First-principles data

In2O3 glass, reaction In-O + H2 → In-H + H-O of one molecule with one In-O bond, at one 2.24 Å bond picked as typical, with the attacked In bonded to 6 O, and the leaving O to 4 In at angles of 97°, 99° and 111° to the bond, in the product | r²SCAN+rVV10 (remark: a learned potential made the glass; other bonds change too; reducing the cations instead may be far more favourable) | Bader effective charge of the In being attacked: 1.80 e | QTAIM charge of the leaving O atom: -1.32 e | Bader charge q of the attacking H from the incoming molecule: -0.36 e | QTAIM charge of the transferred H atom: 0.61 e